DFT results

amorphous indium zinc oxide with an atomic In:Zn ratio of 2:1, In atom (bonded to 5 O; 3.93 Å from the defect) at an O vacancy (charge +2; the missing O was bonded to 2 In and 2 Zn; nearest metals Zn at 2.0 Å, In at 2.2 Å, Zn at 2.3 Å, In at 2.4 Å and In at 3.6 Å) | HSE06 on r2SCAN geometries (remark: such values missed their lab check, which had only other elements; a learned potential made the glass; includes a lasting rearrangement of the glass) | quadrupole coupling C_Q of ¹¹⁵In 172 MHz
the reaction SiH3N(CH3)2* → SiH2N(CH3)2* + H* on Si-terminated C54-TiSi2(111) precovered with 8.8 Br per nm², 1.36 nm² cell | harmonic transition-state theory on optB88-vdW//rev-vdW-DF2 (remark: the same calculation in rev-vdW-DF2 missed its lab check on clean surfaces' barriers; the surface itself rearranges; an adsorbed state may be short-lived; it may split as it lands; the layer has a lower arrangement that the search missed; the search may have missed a lower arrangement of the layer; may include a further rebuilding of the surface; the layer is metastable; may be too fast, as any rise to the separated fragments isn't counted) | log10 of the forward rate constant in s⁻¹ (200 °C) -3.8 | log10 of the forward rate constant in s⁻¹ (300 °C) -1.1 | log10 of the forward rate constant in s⁻¹ (400 °C) 0.8